DFT results

SrSnSeS (space group Cm) / hybrid DFT (HSE06) (remark: doubtful: the cell and its end members may not have kept one structure) / energy of mixing from SrSnS2 and SrSnSe2 in the Cm structure 7.660 meV/atom